{"formula": "methylated amorphous SiO2 (a model of SiOCH), with 2.8 Si-CH3 and 1.4 OH per nm², carrying the product of O-H* + MoO2Br2 → O-MoO2Br* + HBr", "case": "reaction MoO2Br* + H2 → MoHOBr(OH)*, 1.45 nm² cell", "xc": "ωB97M-V//r2SCAN+rVV10", "remark": "not checked against measurements; one patch of a glass that a learned potential made; the slab may have a lower form", "barrier height measured from the adsorbed state [eV]": 1.75, "transition-state energy referenced to the reactants at infinite separation [eV]": 1.68, "reaction energy from the separated reactants to the adsorbed products [eV]": 0.39}
{"formula": "Cu(110) with one Cu atom 2.5 Å below the surface replaced by Pt", "xc": "rev-vdW-DF2", "remark": "this method missed its lab check on pure metals; run without spin, though it may be magnetic", "substitution energy of Pt for Cu relative to bulk Pt and bulk Cu [eV]": -0.40, "segregation energy ΔE_seg referenced to a like site 3.7 Å beneath the surface (negative values favour this site) [eV]": 0.18}
{"formula": "Ru(acac)3 adsorbed on amorphous Al2O3 with 7.2 OH per nm²", "case": "adsorbed as the whole molecule, 0.45 per square nanometre", "xc": "r2SCAN+rVV10", "remark": "not checked against measurements; partly dissociated, with a bond stretched by over 18%; one small patch, and a learned potential made the glass; the surface is metastable, as it has a lower form; a bond of the surface opens", "ΔE_ads (negative means binding) [eV]": -1.99}
{"formula": "vacant O site with 2 neighboring Hf exchanged for 2 Y near the boundary between an amorphous HfO₂ film and the underlying amorphous InGaZnO₄", "case": "a-HfO₂ side of interface 1, d = 0.0 Å", "xc": "HSE06", "remark": "one site in one model", "total spin moment in charge state -2 [μB]": 0.00}
{"formula": "two H sitting in one O vacancy of amorphous In-Zn oxide having In:Zn = 5:1", "case": "mean of the values at the individual sites", "xc": "HSE06 + transition-state theory with r2SCAN prefactors", "remark": "a learned potential made the glass; not checked against measurements; a larger cell would probably lower r2SCAN's barrier at some sites", "log₁₀(k/s⁻¹), 2 M–H → M–H + hydroxyl via the lowest barrier, charge state 0, 100 °C": 0.0, "log₁₀(k/s⁻¹), 2 M–H → M–H + hydroxyl via the lowest barrier, charge state 0, 250 °C": 3.8, "log₁₀(k/s⁻¹), 2 M–H → M–H + hydroxyl via the lowest barrier, charge state 0, 400 °C": 6.0}
{"formula": "bare monoclinic HfO₂(1̄11) substrate", "case": "ordered monolayer of the phosphonic acid C6H7O3P (R-PO(OH)2 → RPO3H* + H*, R = phenyl, H* on a surface anion), packing density 2.29 molecules/nm², 1 per supercell", "xc": "rev-vdW-DF2", "remark": "protons moved, so the layer isn't quite the equation's product", "avg. no. of bonds to substrate [per molecule]": 3, "average O–Hf bond length (molecule–surface) [Å]": 2.14}
{"formula": "pristine am-InGaZnO₄ surface", "case": "C atom (bonded to 3 H and N; one of 10 alike) of intact adsorbed Ta(NMe2)5, surface concentration Γ = 0.86 nm⁻²", "xc": "r2SCAN+rVV10", "remark": "one small patch, and a learned potential made the glass; partly dissociated, with a bond stretched by over 18%; at best metastable, as a reacted form is lower; a bond of the surface opens", "minimum bond distance r_min(C–H) [Å]": 1.09, "C-H bond length (max) [Å]": 1.10, "C-N bond distance [Å]": 1.45, "Δz above the uppermost heavy atom of the adsorbate-free surface [Å]": 2.8}
{"formula": "gaseous Al(MeCp)Me2", "case": "name: dimethyl(methylcyclopentadienyl)aluminium", "xc": "r2SCAN-D4//ωB97X-D3(BJ)", "remark": "not checked against measurements; the ion is at best metastable", "adiabatic electron affinity EA_ad (anion undergoes rearrangement) [eV]": 0.13, "vertical electron detachment energy of the rearranged anion [eV]": 1.19}
{"formula": "1T-PtS₂ monolayer, free-standing, with adjacent upper-face and lower-face S vacancies at minimum separation and one Ir atom", "case": "at its final position after adsorption", "xc": "r2SCAN+rVV10", "remark": "this method missed its lab check", "out-of-plane distance from the center plane of the sheet [Å]": 1.44}
{"formula": "Ag in place of one Cu atom 3.5 Å below the Al-terminated θ-CuAl2(001) surface", "xc": "BEEF-vdW on rescaled rev-vdW-DF2 geometries", "remark": "the same calculation in rev-vdW-DF2 missed its lab check on pure metals", "substitution energy of Ag for Cu relative to bulk Ag and bulk Cu [eV]": 0.94}
{"formula": "Si", "case": "Pd at a substitutional site, charge -1, spin 1/2, about C1 symmetry, nucleus: Si with 3 Si at 2.34 to 2.37 Å and 1 Pd at 2.35 Å, 2.35 Å from the atom with the most spin", "xc": "HSE06", "remark": "not the lowest state that a search found; the ground state is unsure; rough, as it's sensitive to the k-mesh; the isotropic part lacks core polarization", "weakest principal silicon-29 hyperfine coupling [MHz]": -127, "intermediate-magnitude principal value of the ²⁹Si hyperfine tensor [MHz]": -129, "largest-magnitude principal value of the ²⁹Si hyperfine tensor [MHz]": -188}
{"formula": "amorphous In-Ga-Zn oxide (In:Ga:Zn = 5:1:6)", "case": "In atom (bonded to 5 O; 3.45 Å from the defect) at interstitial H (charge -1; as H on metal; nearest metals Zn at 1.6 Å, Zn at 1.7 Å, In at 2.7 Å, In at 3.4 Å and Ga at 3.6 Å)", "xc": "r2SCAN", "remark": "such values missed their lab check, which had only other elements; a learned potential made the glass; usually not the lowest form at this charge; includes a lasting rearrangement of the glass", "quadrupole coupling constant C_Q of ¹¹⁵In [MHz]": 365, "η (EFG)": 0.44}
{"formula": "gas-phase dissociative ionization e⁻ + HNEt2 → NEt2 + H⁺ + 2 e⁻", "case": "parent molecule: diethylamine", "xc": "ωB97M-V//ωB97X-D3(BJ)", "0 K thermochemical threshold energy [eV]": 17.38}
{"formula": "inward diffusion of O at the Al-terminated γ-TiAl(110) surface", "case": "indices of the four-atom cell, 1.5 O atoms/nm², from its most stable site up to 2.15 Å deep to that 2.15 to 5 Å deep", "xc": "rev-vdW-DF2 + harmonic transition-state theory", "remark": "not checked against measurements", "log₁₀[k(200 °C)/s⁻¹]": -1.9, "log₁₀[k(300 °C)/s⁻¹]": 0.7, "log₁₀[k(400 °C)/s⁻¹]": 2.5}
{"formula": "In-Ga-Zn oxide (amorphous, 1:3:2 metal atomic ratio)", "case": "H atom (of a hydroxyl; nearest O at 0.969 and 2.18 Å; its O has Zn at 1.99 Å (which has 5 O), Zn at 2.01 Å (4 O)) at interstitial H (charge -1; as a hydroxyl; nearest metals Zn at 2.4 Å, Zn at 2.5 Å, Zn at 2.8 Å, In at 2.9 Å and Ga at 2.9 Å)", "xc": "LAK on r2SCAN geometries", "remark": "such values missed their lab check, which had only other elements; a learned potential made the glass; metals trap two of the electrons, and in HSE06 such forms are almost never as stable as charge +1", "²H quadrupole coupling C_Q (eQV_zz/h) [MHz]": 0.293, "η (EFG)": 0.01}
{"formula": "CuAl", "sg": "C2/m", "case": "off-center H on Al's site, the 2d Al site, cell with β = 125°", "xc": "PBEsol + defect scattering theory", "remark": "not checked against measurements", "average residual resistivity per at.% over crystal directions, dilute limit [μΩ cm per at.%]": 5.95}
{"formula": "isolated Co adatom on Ru(0001) under 1.5% biaxial tensile strain", "xc": "transition-state theory on PBEsol with r2SCAN+rVV10's prefactor", "remark": "not checked against measurements", "hop frequency per pathway in the easiest direction at 25 °C [s⁻¹]": 3.5e+06, "hop frequency per pathway in the easiest direction at 100 °C [s⁻¹]": 5.5e+07, "hop frequency per pathway in the easiest direction at 250 °C [s⁻¹]": 1.3e+09, "hop frequency per pathway in the easiest direction at 400 °C [s⁻¹]": 7.2e+09}
{"formula": "the aqueous half-reaction [VO2F2]⁻ + H2O + H⁺ + e⁻ ⇌ [VOF2(OH)(H2O)]⁻", "xc": "PBE0-D3(BJ)/SMD//B3LYP-D4 with 12 explicit outer waters", "remark": "the method's mean absolute error on like measurements is 0.19 V", "E⁰ vs. standard hydrogen electrode [V]": 0.94}
{"formula": "In-Ga-O in the amorphous phase, cation composition In:Ga = 1:2", "xc": "DD-RSH-CAM (Thomas-Fermi range)", "remark": "a learned potential made the glass; this method's gaps are too wide, to judge by measurements; larger cells give narrower gaps", "theoretical band gap counting localized tail states as band states [eV]": 4.66}
{"formula": "TaN", "sg": "P-6m2", "case": "Cu migration by the vacancy mechanism, on Ta's site, paired with a vacancy of Ta", "xc": "RPBE on r2SCAN geometries", "remark": "the same calculation in r2SCAN missed its lab check", "extrinsic diffusion activation energy (fixed vacancy concentration) [eV]": 2.26}
{"formula": "amorphous fluorinated silicon oxide (SiOF) with 7 at.% fluorine (simulation cell Si₃₆F₈O₆₈)", "case": "reaction Si-F + HF → Si-F + HF of one molecule with one Si-F bond, at one 1.58 Å bond picked for a low transition state, with the attacked Si bonded to F at 1.58, O at 1.60, O at 1.61 and O at 1.61 Å, and the leaving F to Si at 1.58 Å, the 2nd of 2 such", "xc": "r2SCAN+rVV10", "remark": "the glass is a bond-switching model", "ZPE correction to the energy of the unreacted molecule next to the bond (relative to the free gas and bare glass) [eV]": 0.06, "ΔZPE‡ relative to the separated gas molecule and glass host [eV]": 0.00}
{"formula": "In-Ga-Zn oxide (amorphous, 4:2:3 metal atomic ratio)", "case": "O atom (bonded to 2 In and 1 Zn; to 2 In and 2 Zn without the defect; 2.73 Å from the defect) at an O vacancy (charge 0; the missing O was bonded to 3 In; nearest metals In at 1.5 Å, In at 2.1 Å, In at 2.5 Å, Zn at 2.8 Å and Zn at 3.3 Å)", "xc": "HSE06 on r2SCAN geometries", "remark": "such values missed their lab check; a learned potential made the glass", "¹⁷O NMR quadrupolar coupling parameter C_Q [MHz]": 3.85}
{"formula": "In-Ga-Zn oxide (amorphous, 3:1:2 metal atomic ratio)", "case": "O atom (bonded to 3 In and 1 Zn; to 2 In and 1 Zn without the defect; 2.89 Å from the defect) at an O vacancy (charge +2; the missing O was bonded to 1 In and 3 Zn; nearest metals Zn at 2.2 Å, In at 2.3 Å, Zn at 2.5 Å, Zn at 2.5 Å and Zn at 3.4 Å)", "xc": "HSE06 on r2SCAN geometries", "remark": "such values missed their lab check; a learned potential made the glass", "¹⁷O NMR quadrupolar coupling parameter C_Q [MHz]": 3.88}
{"formula": "surface reaction Al(CH₃CH(CH₂)CH₃)(acac)(ads) → Al(CH₃CH(CH₂)CH₃)(ads) + acac(ads) on RhAl(110) with Al/Rh termination", "case": "acac: acetylacetonate", "xc": "rev-vdW-DF2", "remark": "this method puts whole depositions too far uphill", "reaction energy relative to isolated adsorbed species, without coadsorbate interactions [eV]": 0.91}